DFT results

Formula  Symmetry  System  Theory  Remark  Result
H2 adsorbate on the clean (110) face of rutile-structured SnO2  -  molecular adsorbate, areal density 0.78 nm⁻²  ωB97M-V//r2SCAN+rVV10  depends on the slab's thickness; at best metastable, as a reacted form is lower in r2SCAN+rVV10  adsorption energy (negative if bound) -0.26 eV
HfO2 on Si(001) with an interfacial SiO2 layer  -  Si atom (bonded to 3 Si at 2.31 to 2.33 Å and 1 Sb at 2.54 Å; bonded to the added Sb; 2.1 Å into the Si from the Si/SiO2 interface at the channel's upper face) at a Si dangling bond (backed by two Si and one O) with Sb in place of the Si (charge 0; 0.3 Å into the Si from the Si/SiO2 interface at the channel's upper face) in a stack  r2SCAN ΔSCF on HSE06 geometries  atoms' shifts narrowly missed their lab check; one small model of the interface; the frozen core made Si's shifts 12% too large in test molecules  core-level Si 2p binding-energy shift (relative to the mean line inside the Si without the defect) -0.34 eV
GaN (gallium mononitride)  -  Mn–vacancy defect pair (Mn_Ga–V_N), charge +1, spin 2, about Cs symmetry, nucleus: Ga with 4 N at 1.94 to 1.98 Å, 3.25 Å from the atom with the most spin  PBEsol on HSE06 geometries  -  quadrupole coupling eQVzz/h of ⁶⁹Ga 10.4 MHz; net spin on the atom (in its Voronoi cell) 0.012 electrons
polar orthorhombic (Pca21) Hf0.5Zr0.5O2 with Ca on 6.25% of the cation sites and compensating vacancies on 3.12% of the O sites  -  (001) film at +2% biaxial strain, one quasi-random Hf15Zr15Ca2O62 cell, uniform polarization reversal with the polar and spacer layers swapping roles  r2SCAN+rVV10  this method missed its lab check; real films switch at far lower fields  intrinsic coercive field from the path's steepest slope (forward) 10.2 MV/cm; intrinsic coercive field from the path's steepest slope (backward) 9.8 MV/cm
ZrB2  P6/mmm  dissolved Ir, rich limits set by the pure elements or spontaneous vacancies, ignoring other compounds  DFT (r2SCAN)  not checked against measurements; may not be converged with the cell's size; this route is in doubt  equilibrium activation energy of diffusion as an interstitial, from its most stable site (Zr-rich) 8.51 eV; equilibrium activation energy of diffusion as an interstitial, from its most stable site (B-rich) 9.01 eV
4H-SiC(0001), with one OH on each top Si atom  -  reaction O-H* + InMe3 → O-InMe2* + CH4 (first ligand exchange), in-plane supercell area of 0.98 nm²  transition-state theory on r2SCAN+rVV10  this method missed its lab check on barriers; on the hexagonally stacked one of this polytype's two terraces  log10 of the rate of crossing the barrier in s⁻¹ (from the gas at 1 Torr, per free site, 100 °C) 2.1; log10 of the rate of crossing the barrier in s⁻¹ (from the gas at 1 Torr, per free site, 200 °C) 1.6; log10 of the rate of crossing the barrier in s⁻¹ (from the gas at 1 Torr, per free site, 300 °C) 1.2; log10 of the rate of crossing the barrier in s⁻¹ (from the gas at 1 Torr, per free site, 400 °C) 1.0; log10 of the rate constant of crossing the barrier in s⁻¹ (from the adsorbed state, 100 °C) 6.7; log10 of the rate constant of crossing the barrier in s⁻¹ (from the adsorbed state, 200 °C) 7.9
α-quartz silicon(IV) oxide  -  C–Li defect pair (C_O–Li_i), spin magnetic moments of 0 and 1 μB in charge states +3 and +2, respectively  DFT (r2SCAN)  the same atoms are lower as another defect; one charge is never the lowest (negative U); the pair isn't bound at some charges; an unsure charge correction; such values missed their lab check  emission width at 0 K (electron capture at charge +3) 0.74 eV
reaction Co(CH2CHCH2)(CO)3(g) + 1/2 H2(g) → Co(s) + CH3CHCH2(g) + 3 CO(g)  -  -  ωB97M(2) with measured sublimation enthalpies  the same calculation in ωB97M-V missed its lab check  reaction enthalpy at 298 K 3.32 eV
C-type yttrium sesquioxide  -  Sc–vacancy defect pair (Sc_Y–V_Y), lowest-energy structure on the migration pathway  DFT (PBEsol)  a rival form or path lies close; not checked against measurements  lowest principal value of the elastic dipole (positive if it expands the crystal) (charge -3, Fermi level at the valence band top) 0.9 eV; middle principal value of the elastic dipole (positive if it expands the crystal) (charge -3, Fermi level at the valence band top) 2.6 eV; highest principal value of the elastic dipole (positive if it expands the crystal) (charge -3, Fermi level at the valence band top) 11.9 eV
WN  Pm-3m  interstitial Sn  PBEsol on r2SCAN geometries  not checked against measurements; it pushes an atom of W off its site  solution energy (against bulk Sn) 4.40 eV
2H-MoTe2 (space group P63/mmc) with Br replacing 1% of the Te atoms (2.6×10²⁰ cm⁻³)  -  bulk vdW solid, neutral dopant array, undoped-host lattice parameters from r2SCAN+rVV10, site point group m, SOC off  r2SCAN on r2SCAN+rVV10 geometries  not checked against measurements; another form is close in energy, and other methods may prefer it  shift on doping of the lowest level into which the conduction band edge splits (majority spin) -0.011 eV; spectral weight of the lowest level into which the conduction band edge splits (majority spin) 82 %; shift on doping of the second-lowest level into which the conduction band edge splits (majority spin) 0.084 eV; spectral weight of the second-lowest level into which the conduction band edge splits (majority spin) 10 %
a-GaZnO (Ga:Zn = 2:1)  -  O atom (neighbours Ga at 1.85 Å (which has 4 O), Ga at 1.86 Å (4 O), Ga at 1.93 Å (3 O); 3.13 Å from the defect) at an O vacancy (charge 0; the missing O was bonded to 3 Ga; nearest metals Ga at 1.4 Å, Ga at 1.6 Å, Ga at 2.3 Å, Ga at 3.4 Å and Zn at 3.4 Å), 1 eV broadening applied, energy calibrant: measured ZnO peak  LAK with a full core hole on r2SCAN geometries  such values missed their lab check; a learned potential made the glass  onset of the O K-edge absorption (where the cross-section reaches 0.25 Mb) 533.00 eV; centroid of the O K-edge absorption (over 528 to 548 eV) 538.84 eV; peak energy of the O K-edge absorption (1st of 3 peaks) 534.5 eV; peak energy of the O K-edge absorption (2nd of 3 peaks) 538.7 eV; peak energy of the O K-edge absorption (3rd of 3 peaks) 545.9 eV